First-principles data

We ran optB88-vdW//rev-vdW-DF2 on the reaction Ti(CH3CH(CH3)O)2* → Ti(CH3CH(CH3)O)(CH3C(CH3)O)* + H* on Al-terminated γ-TiAl(110) (remark: this method puts whole depositions too far uphill) and found that its reaction energy E_rxn, non-interacting separate adsorbates is 0.30 eV. We ran r²SCAN+rVV10//rev-vdW-DF2 on CNH₂* → CNH* + H* on the Si-terminated Mo₃Si(110) surface (remark: not checked against measurements) and found that its reaction energy E_rxn, non-interacting separate adsorbates is 0.53 eV. When HCHO* dissociation to CH₂* + O* at the (111) surface of iridium is calculated with r²SCAN+rVV10//rev-vdW-DF2 (remark: not checked against measurements), the reaction energy E_rxn, non-interacting separate adsorbates is -0.21 eV. We ran rev-vdW-DF2//r²SCAN+rVV10 on the reaction O-H* + Hf(MeCp)2Me(OMe) → O-Hf(MeCp)2Me* + MeOH (Hf(MeCp)2Me(OMe) = methoxo(methyl)bis(methylcyclopentadienyl)hafnium) at a full inhibitor layer of butanethiol (bound by BuSH + OH* → C4H9S* + H2O; 3.3 per nm²) on amorphous HfO₂ with 6.7 OH/nm² (1.19 nm² cell) (remark: not checked against measurements; a surface atom is drawn up, over an unknown barrier; one patch of a glass that a learned potential made) and found that its adsorbed-product state energy with respect to the isolated reactants is 0.86 eV. We ran rev-vdW-DF2//r²SCAN+rVV10 on the reaction Cl* + H* → HCl(g) (recombinative desorption) at two bonded surface atoms (Si-Cl and Si-H) on otherwise H-covered Si(110) (1.25 nm² cell) (remark: not checked against measurements) and found that its reaction energy including product desorption is 2.85 eV, its reaction energy to the adsorbed products, before desorption is 2.57 eV and its desorption energy of the gaseous product is 0.28 eV. We ran rev-vdW-DF2//r²SCAN+rVV10 on the reaction TiCl2* → TiCl* + Cl* (further dissociation; following TiCl4 → TiCl3* + Cl* and then TiCl3* → TiCl2* + Cl*; the grafted Ti is bonded to four Ru of the surface) on clean Ru(0001) (1.01 nm² cell) (remark: not checked against measurements) and found that its reaction energy is 0.67 eV and its reaction energy to the product, at the best site found is 0.59 eV. When loss of one H atom from adsorbed NH₃ to the surface, forming NH₂* and H*, on Si-terminated MoSi₂(112) in the tetragonal phase is calculated with optB88-vdW//rev-vdW-DF2 (remark: not checked against measurements), the reaction energy E_rxn, non-interacting separate adsorbates is -0.67 eV. When the reaction MoCp(CO)2(NO)* → MoCp(CO)2* + NO* on Mo(110) is calculated with rev-vdW-DF2 (remark: this method puts whole depositions too far uphill), the reaction energy E_rxn, non-interacting separate adsorbates is -0.37 eV. When the reaction AlH(CH3)2F* → Al(CH3)2F* + H* on Al-terminated RuAl(100) precovered with 13.0 F per nm² (1.07 nm² cell) is calculated with RPBE//rev-vdW-DF2 (remark: this method puts whole depositions too far uphill; the surface itself rearranges; the layer rearranges into a higher form than its reference, and a lower one may exist; an adsorbed state may be short-lived), the reaction energy E_rxn, non-interacting separate adsorbates is 0.89 eV. We ran rev-vdW-DF2 on the fragmentation of surface-bound CCHCHCCHC into surface-bound CHCCHCHC and a carbon adatom on the silicon-terminated (021) face of C49 TiSi₂ (axes chosen so that a < c < b) (remark: not checked against measurements) and found that its reaction energy E_rxn, non-interacting separate adsorbates is -0.23 eV. We ran RPBE//rev-vdW-DF2 on the reaction cyclo[CCCHCHCHCH]* → CHCHCHCHCC* on Mo/N-terminated β-Mo2N(001) (remark: not checked against measurements) and found that its reaction energy E_rxn, non-interacting separate adsorbates is 0.61 eV. When the reaction AlH2(Me-amd)* → AlH(Me-amd)* + H* on Rh(111) (Me-amd: N,N'-dimethylacetamidinate) is calculated with optB88-vdW//rev-vdW-DF2 (remark: this method puts whole depositions too far uphill; a bond is so stretched that an adsorbate may be little more than its pieces), the reaction energy E_rxn, non-interacting separate adsorbates is -0.13 eV. We ran RPBE//rev-vdW-DF2 on AlClF* → AlF* + Cl* on the Al-terminated Al₃Ta(110) surface (remark: this method puts whole depositions too far uphill) and found that its reaction energy E_rxn, non-interacting separate adsorbates is 0.45 eV. When the reaction CH* → C* + H* on Si-terminated IrSi(011) (axes b < a < c) is calculated with optB88-vdW//rev-vdW-DF2 (remark: not checked against measurements), the reaction energy E_rxn, non-interacting separate adsorbates is 0.80 eV. We ran ωB97M-V//r²SCAN+rVV10 on the reaction O-H* + O-SiCl3* → (O)2SiCl2* + HCl (later ligand exchange; following O-H* + SiCl4 → O-SiCl3* + HCl; the grafted Si is bonded to one O of the surface) on amorphous InGaZnO₄ with 6.9 OH/nm² (1.16 nm² cell) (remark: not checked against measurements; may be largely strain; one patch of a glass that a learned potential made) and found that its reaction energy including product desorption is 0.14 eV, its reaction energy to the adsorbed products, before desorption is -0.26 eV and its desorption energy of the gaseous product is 0.40 eV. We ran r²SCAN+rVV10 on the reaction O-H* + HfCl4 → O-HfCl3* + HCl on amorphous Ta₂O₅ with 4.7 OH/nm² (1.27 nm² cell) (remark: not checked against measurements; one patch of a glass that a learned potential made; the slab has a lower form) and found that its adsorbed-product state energy with respect to the isolated reactants is -1.77 eV. We ran rev-vdW-DF2 on the reaction HN(CH3)2* → N(CH3)2* + H* on Si-terminated TiSi(210) (axes b < c < a) (remark: not checked against measurements) and found that its reaction energy E_rxn, non-interacting separate adsorbates is 0.31 eV. When the reaction HfCl4 → HfCl3* + Cl* at a full inhibitor layer of butanal (bound by butanal → C4H7O* + ½ H2; 5.6 per nm²), less one molecule per cell, on clean TiN(100) surface (1.78 nm² cell) is calculated with optB88-vdW//r²SCAN+rVV10 (remark: not checked against measurements; other bonds change too), the adsorbed-product state energy with respect to the isolated reactants is -1.69 eV. We ran rev-vdW-DF2//r²SCAN+rVV10 on the reaction MoCl5 → MoCl4* + Cl* at a full inhibitor layer of acetylacetone (enol) (bound by Hacac → C5H7O2* + ½ H2; 2.4 per nm²) on clean Pt(111) (1.67 nm² cell) (remark: not checked against measurements; a surface atom is drawn up, over an unknown barrier; the inhibitors move aside, over an unknown barrier) and found that its adsorbed-product state energy with respect to the isolated reactants is 0.73 eV. When the reaction O-H* + Ru(PhEt)(Et-chd) → O-Ru(PhEt)(Et-chd·H)* (Ru(PhEt)(Et-chd) = (1-ethyl-1,4-cyclohexadiene)(ethylbenzene)ruthenium) on SiOCH, modeled as methylated amorphous SiO₂ with 2.8 Si-CH₃ and 1.4 OH per nm² (1.45 nm² cell) is calculated with rev-vdW-DF2//r²SCAN+rVV10 (remark: not checked against measurements; one patch of a glass that a learned potential made; the slab may have a lower form), the adsorbed-product state energy with respect to the isolated reactants is -0.46 eV. We ran rev-vdW-DF2 on CH₃N(CH₃)CH₂C(CH₃)(O)O* dissociation to CH₃N(CH₂)CH₂C(CH₃)(O)O* + H* at the (111) surface of copper (remark: not checked against measurements) and found that its reaction energy E_rxn, non-interacting separate adsorbates is 0.64 eV. We ran RPBE//rev-vdW-DF2 on CHNH₂* → CNH₂* + H* on the Al-terminated Al₃Ti(110) surface (remark: not checked against measurements) and found that its reaction energy E_rxn, non-interacting separate adsorbates is 0.31 eV. We ran rev-vdW-DF2 on CH₃* → CH₂* + H* on the Si-terminated NbSi₂(101̄2) surface (remark: not checked against measurements) and found that its reaction energy E_rxn, non-interacting separate adsorbates is 0.09 eV. We ran optB88-vdW//rev-vdW-DF2 on the reaction SiClF3* → SiF3* + Cl* on Ru/Si-terminated CsCl-type RuSi(110) (remark: not checked against measurements) and found that its reaction energy E_rxn, non-interacting separate adsorbates is -0.63 eV. When the reaction Al(CH3CH(CH2)CH3)3Cl* → Al(CH3CH(CH2)CH3)2Cl* + CH3CH(CH2)CH3* on Al-terminated θ-CuAl2(001) is calculated with rev-vdW-DF2 (remark: this method puts whole depositions too far uphill), the reaction energy E_rxn, non-interacting separate adsorbates is -0.43 eV. When the reaction iPr-amd* → CH3CH(CH3)NC(CH2)NCH(CH3)CH3* + H* on Ni/Si-terminated NiSi(111) (iPr-amd: N,N'-diisopropylacetamidinate) is calculated with optB88-vdW//rev-vdW-DF2 (remark: not checked against measurements), the reaction energy E_rxn, non-interacting separate adsorbates is 0.18 eV. When the reaction H* + H* → H2(g) (recombinative desorption) at two neighbouring rebonded atoms at a step's foot (Si-H and Ge-H) on hydrogen-terminated Si(001)-2×1 surface with SB steps in the rebonded configuration (4.73 nm² cell) is calculated with RPBE//r²SCAN+rVV10 (remark: not checked against measurements), the reaction energy including product desorption is 1.72 eV, the reaction energy to the adsorbed products, before desorption is 1.74 eV and the desorption energy of the gaseous product is -0.01 eV. When the reaction [C4H3N]H* + MoCl5 → [C4H3N]MoCl4* + HCl at a full inhibitor layer of pyrrole (bound by pyrrole → C4H4N* + ½ H2; 4.7 per nm²) on clean W(110) (1.48 nm² cell) is calculated with optB88-vdW//r²SCAN+rVV10 (remark: not checked against measurements), the adsorbed-product state energy with respect to the isolated reactants is -1.12 eV. We ran HSE06-D3(BJ)//r²SCAN+rVV10 on the reaction Ru(EtCp)2 → C14H17Ru* + H* (by C-H scission; Ru(EtCp)2 = bis(ethylcyclopentadienyl)ruthenium) at a full inhibitor layer of aniline (bound by aniline + OH* → C6H6N* + H2O; 3.6 per nm²) on wurtzite-type CoO(0001) surface with a bridging OH coverage of 5.7 nm⁻² (model of the native oxide of Co) (1.40 nm² cell) (remark: not checked against measurements; other bonds change too) and found that its adsorbed-product state energy with respect to the isolated reactants is 0.46 eV. When the reaction CH2CH* → C2H2* + H* on Hf/N-terminated HfN(100) is calculated with r²SCAN+rVV10//rev-vdW-DF2 (remark: not checked against measurements; the program warned about an electronic state), the reaction energy E_rxn, non-interacting separate adsorbates is 0.08 eV. When the reaction [C4H9S]* + Ru(EtCp)2 → EtCp* + [C4H9S]Ru(EtCp) (Ru(EtCp)2 = bis(ethylcyclopentadienyl)ruthenium) at a full inhibitor layer of butanethiol (bound by BuSH + OH* → C4H9S* + H2O; 2.7 per nm²) on amorphous TiO₂ with 4.1 OH/nm² (1.46 nm² cell) is calculated with rev-vdW-DF2//r²SCAN+rVV10 (remark: not checked against measurements; one patch of a glass that a learned potential made; the separated products may be too high), the ΔE_rxn (separated reactants → separated products) is 1.60 eV. When the reaction O-H* + Ru(dmbd)(CO)3 → O-Ru(CO)3(dmbd·H)* (Ru(dmbd)(CO)3 = tricarbonyl(2,3-dimethylbutadiene)ruthenium) on native oxide of tungsten, modeled as amorphous WO₃ with 4.1 OH per nm² (1.46 nm² cell) is calculated with r²SCAN+rVV10 (remark: not checked against measurements; one patch of a glass that a learned potential made), the adsorbed-product state energy with respect to the isolated reactants is -0.98 eV.